Q: What does r2SCAN+rVV10 give for triclinic SnSiF [P-1, #2]?
A: The mean atomic volume is 21.9 Å3/atom.

Q: What does r²SCAN give for ilmenite-type CaPbO3 [R-3]?
A: The mean atomic volume is 14.5 Å3/atom.

Task: estimate the r2SCAN+rVV10 result for monoclinic Ir2AsO5 [P21/c, #14].
Answer: mean atomic volume 10.4 Å3/atom

Q: What does r²SCAN give for tetragonal Sr3O2 [P4/mmm, #123]?
A: The mean atomic volume is 25.7 Å3/atom.

Q: What does r²SCAN give for Hf2TiN4 [Pnma]?
A: The mean atomic volume is 11.0 Å3/atom.

Q: What does r²SCAN give for orthorhombic MnFeGe2 [Amm2, #38]?
A: The mean atomic volume is 15.5 Å3/atom.

Q: What does r2SCAN+rVV10 give for PtIn2Te5 [P-3m1]?
A: The mean atomic volume is 28.3 Å3/atom.

Task: estimate the r2SCAN+rVV10 result for trigonal BaTi2Se5 [P-3m1, #164].
Answer: mean atomic volume 24.5 Å3/atom

Q: What does r2SCAN+rVV10 give for cubic Mg3SnO [Pm-3m, #221]?
A: The mean atomic volume is 16.3 Å3/atom.

Task: estimate the r²SCAN result for triclinic KTiCd5 [P-1, #2].
Answer: mean atomic volume 23.2 Å3/atom

Task: estimate the r²SCAN result for Ca3Pd2Zn9 [Immm].
Answer: mean atomic volume 18.0 Å3/atom

Q: What does r²SCAN give for monoclinic Ca2Ga(CN2)2N [Cm, #8]?
A: The mean atomic volume is 13.4 Å3/atom.

Q: What does r2SCAN+rVV10 give for trigonal Co2Al2S5 [P-3m1, #164]?
A: The mean atomic volume is 18.5 Å3/atom.

Q: What does r²SCAN give for orthorhombic HfSi6 [Immm, #71]?
A: The mean atomic volume is 16.2 Å3/atom.

Q: What does r2SCAN+U give for monoclinic Y2NiSiO6 [P21/c, #14]?
A: The mean atomic volume is 10.4 Å3/atom.

Q: What does r²SCAN give for Fe2CoPd [Fm-3m]?
A: The mean atomic volume is 12.8 Å3/atom.